Simulation summary

Calculations on a (010)-oriented slab of Ni$_{2}$VGe (about 8 Å thick (on the ordered crystal's own axes), with Co for the outermost Ni) with LDA (VWN) yield a calculated band gap of 0.00 eV.

Calculations on RhCo2Ir6 (Immm) with PBEsol+DMFT yield a largest persistent d-electron local moment in the paramagnet of 0.375 μ_B, a largest instantaneous d-electron local moment of 1.539 μ_B and a QP mass enhancement of 1.272.

With DFT (r2SCAN), we obtain for a Se-on-P substitution (SeP) (next to 2 Al and 2 B) in AlB$_{2}$P$_{2}$As (C2, no. 5) (1 in 12) a total spin magnetic moment of the cell of 1 μ_B and a max. atomic spin moment m$_{s}$ of 0.287 μ_B.

Calculations on NaSe (P63/mmc) with hybrid DFT (HSE06) yield a calculated smallest direct gap of 1.473 eV.

Calculations on a neutral Te vacancy defect (VTe) (site 6 of 6) in Zn$_{3}$CdSTe$_{3}$ (Pm, no. 6) (32-atom cell) with HLE16 yield a calculated largest E$_{g}$ near the Fermi energy of 1.799 eV and a calculated ε(lowest unoccupied) − ε(highest occupied) of 1.799 eV.

With N12, we obtain for CuIrLa$_{2}$Mg$_{4}$ (Amm2, no. 38) an average DOS within approximately ±0.4 eV of the Fermi level of 0.639 states/eV per atom.

With AM05, we obtain for a (110) slab of Zn$_{2}$Ba (Imma, no. 74) (4.2 Å film) an electron work function of 0.93 eV.

With PET-MAD-S 1.6+D3(BJ) (machine-learned potential), we obtain for a neutral Cd-on-Zn antisite (CdZn) (site 3 of 6) in Zn$_{6}$CdSe$_{7}$ (R3m, no. 160) (42-atom cell, from the pure elements) a defect formation enthalpy ΔH$_{f}$ of 0.30 eV.